KAgO2 (space group Cmcm) was studied in r2SCAN+rVV10, where its net spin moment equals 0.00 μB per atom.

Li3Cu2P2 (space group R-3m) was studied in r²SCAN, where its transparency bandwidth above the lowest plasmon energy equals 0.00 eV, its photon-energy span of the hyperbolic band equals 1.33 eV, its C*_ab equals 6, its L* equals 58, its a* (+ red, − green) equals -6 and its yellowness (b*) equals 0.00.

Within LDA against the same mixture, BaMo3Te3 (space group P63/m) (compare: mixture) is found to have an energy above the competing phase assemblage in the local-density approximation of 38 meV atom⁻¹.

Within r2SCAN+rVV10, Mg5Sb2Br4 (space group C2) is found to have a calculated density of 3.22 g/cm³, a formation energy with respect to competing phases of 159 meV atom⁻¹ and a cohesive energy (E_coh) of 2.87 eV/atom.